formula	symmetry	system	functional	result
CuCd2InS4	Pmn2_1, No. 31	-	hybrid DFT (HSE06)	calculated band gap 1.53 eV
perovskite holmium scandium oxide	-	-	DFT (r2SCAN)	incompressibility 182 GPa
A15 trimolybdenum silicide(221) surface	Pm-3n, No. 223	-	r2SCAN+rVV10	work function 4.26 eV
GdV3O9	C2/c, No. 15	-	r2SCAN+rVV10	G-modulus 13 GPa; E-modulus 33 GPa
B2 LaMg	Pm-3m	(210) surface	DFT (r2SCAN)	work function 2.94 eV
potassium gallium sulfate(201) surface	C2/m, No. 12	-	DFT (r2SCAN)	γ_surf 0.44 J m-2
La3Co2Al3	C2/m	-	DFT (r2SCAN)	√⟨v_F²⟩ 3.16 10⁵ m/s; unscreened plasma frequency along a 2.51 eV; b-axis plasma energy ħω_p 1.86 eV; ω_p,c 2.70 eV
AgAsS	Pnma	interstitial Co	the study of a defect (r2SCAN, against HSE06's band edges)	energy of formation of the defect with the Fermi energy at the gap centre, in the growth limit that favours it 2.47 eV; midgap interstitial formation energy E_form relative to the elemental phase 1.33 eV